At the PBEsol level, the tetragonal TiNbO4(100) surface (No. 119) (5.9 Å thick film) shows a vacuum work function of 3.49 eV.

According to PBE, the monoclinic Au5Ag(100) surface (No. 12) (7.2 Å thick film) has an electronic density of states near the Fermi level (within about 0.2 eV) of 0.359 states/eV per atom.

At the revPBE level, monoclinic In2Al8P5Sb2As3 (No. 8) (remark: doubtful: it includes the strain energy of another functional's geometry) shows a heat of formation of -0.40 eV per atom.

According to LDA, the rhombohedral Zr2IrAuSn2(11-20) surface (No. 160) (4.5 Å thick film) has an ionization potential of 4.36 eV.

According to LAK, zirconium on the tungsten site (site 3 of 4) in monoclinic ordered W0.875Mo0.125 (No. 12) (1 out of 21) has an electronic density of states near the Fermi level (within about 0.4 eV) of 0.380 states/eV per atom.

At the PBE+D3 level, a neutral aluminum vacancy in trigonal ordered Ga0.5Al0.5As (No. 156) (biaxially strained by -0.8% in the (0001) plane, supercell of 36 atoms, pure-element chemical potentials) (remark: doubtful: it includes the strain energy of another functional's geometry) shows a ΔE_f of 3.52 eV.

At the PBE level, aluminum on the cadmium site in trigonal CdZn2O3 (No. 156) (1 out of 4) shows a substitution energy of -4.66 eV.

At the PBE+D3(BJ) level, a two-dimensional (2D) nanosheet of rhombohedral Sb2SeTe2 (No. 166) (3-layer-thick film) shows an average nearest-neighbor distance of 2.953 Å, a thickness d from the bottommost to the topmost atom of 26.76 Å and a mean interlayer distance of 9.759 Å.

At the SevenNet-l3i5 (machine-learned potential) level, the rock-salt ScN(110) surface (9.6 Å thick film) shows a surface energy per unit area of 2.49 J/m^2.

According to PET-MAD-S 1.6 (machine-learned potential), a neutral gallium vacancy (next to 1 As and 3 Bi) in rhombohedral Ga2AsBi (No. 160) (pure-element reservoirs, 28-atom supercell) has a ΔE_f of 1.02 eV.

According to AM05, trigonal Si4GeC3 (No. 156) has an electronic density of states near the Fermi level (within about 0.4 eV) of 0.220 states/eV per atom.

According to HSE06+D3(BJ), Ru substituting for Ga (site 2 of 4) in In3Ga4AlP8 (Pm) (1 in 8) has a calculated electronic gap between occupied and empty levels of 0.000 eV.